Simulation summary

Q: What does DFT (r2SCAN) give for orthorhombic InPd$_{2}$Pt$_{3}$ [Fddd, orthorhombic] (-3% equibiaxial strain in (001))?
A: The density of states within about 0.4 eV of the Fermi level is 0.791 states/eV per atom and the mean in-plane stress, positive in tension is -7.168 GPa.

Task: estimate the DFT (PBEsol) result for orthorhombic SnCoCuSe$_{4}$ [Imma, orthorhombic].
Answer: density of states within about 0.4 eV of the Fermi level 0.377 states/eV per atom

Task: estimate the rev-vdW-DF2 result for monoclinic BiAg$_{2}$F$_{8}$ [C2/m, monoclinic].
Answer: density of states within about 0.4 eV of the Fermi level 0.381 states/eV per atom

Q: What does PBEsol+D3(BJ) give for triclinic C$_{18}$H$_{10}$F$_{2}$N$_{2}$O$_{4}$ [P$\bar{1}$, triclinic] (at p = 3 GPa)?
A: The density of states within about 0.4 eV of the Fermi level is 0.078 states/eV per atom.

Task: estimate the rev-vdW-DF2 result for orthorhombic arsenic dioxide [Pmna, orthorhombic] (at p = 6 GPa).
Answer: density of states within about 0.4 eV of the Fermi level 0.033 states/eV per atom

Q: What does GAM give for CoIrF6 [#147]?
A: The density of states within about 0.4 eV of the Fermi level is 0.759 states/eV per atom, the spin polarisation near the Fermi level is -45.45 % and the largest spin moment on one atom is 2.822 μB.

Q: What does r²SCAN-L give for NbP6O12 [R-3] (+2.4% biaxial strain in the (0001) plane, other dimensions held)?
A: The density of states within about 0.4 eV of the Fermi level is 0.289 states/eV per atom.

Task: estimate the DFT (LDA) result for rhombohedral ScGe$_{3}$BiTe$_{6}$ [R3m, rhombohedral] (at p = 4 GPa) (remark: doubtful: the average over energy may be far from the value at the Fermi level itself, and can even change the other way).
Answer: density of states within about 0.4 eV of the Fermi level 0.273 states/eV per atom

Q: What does DFT (PBEsol) give for tetragonal Pb$_{3}$SnZn$_{2}$Rh$_{8}$Fe$_{2}$ [I4/mmm, tetragonal] (uniaxial [001] strain of -0.8%)?
A: The density of states within about 0.4 eV of the Fermi level is 0.714 states/eV per atom, the spin polarisation near the Fermi level is -56.32 %, the largest spin moment on one atom is 3.172 μB, the energy relative to the unstrained cell is 0.392 meV/atom and the uniaxial stress, positive in tension is -0.788 GPa.

Task: estimate the revTPSS result for trigonal ZrTa$_{2}$Sr$_{3}$O$_{9}$ [P$\bar{3}$m1, trigonal].
Answer: density of states within about 0.4 eV of the Fermi level 0.208 states/eV per atom

Task: estimate the MS0 result for tetragonal ordered Mg$_{0.5}$Zn$_{0.5}$Pd [P4/mmm, tetragonal] (ordering with P4/mmm symmetry, 33% of pairs unlike) (remark: doubtful: the k-mesh, or the interpolation on it, may be too coarse).
Answer: density of states within about 0.4 eV of the Fermi level 0.341 states/eV per atom

Task: estimate the r²SCAN+D3(BJ) result for ReW3Se7Te [P3m1].
Answer: density of states within about 0.4 eV of the Fermi level 0.194 states/eV per atom, shear modulus (Hill average) 35.51 GPa, Young's modulus (Hill average) 86.17 GPa, elastic constant C11 175.0 GPa, elastic constant C12 31.60 GPa and elastic constant C13 15.43 GPa

Q: What does WC give for monoclinic Ta$_{2}$Nb$_{4}$As$_{3}$Bi$_{3}$ [Cm, monoclinic]?
A: The density of states within about 0.4 eV of the Fermi level is 0.443 states/eV per atom.

Task: estimate the HSE12 result for La5ZnPb3 [P63/mcm].
Answer: density of states within about 0.4 eV of the Fermi level 0.755 states/eV per atom

Task: estimate the DFT (r2SCAN) result for orthorhombic Sn$_{2}$PdSr [Pnma, orthorhombic] (in the BaPdSn$_{2}$ lattice) (remark: doubtful).
Answer: density of states within about 0.4 eV of the Fermi level 0.384 states/eV per atom

Q: What does hybrid DFT (HSE06) give for SrNiPdInSi [Pma2]?
A: The density of states within about 0.4 eV of the Fermi level is 0.436 states/eV per atom.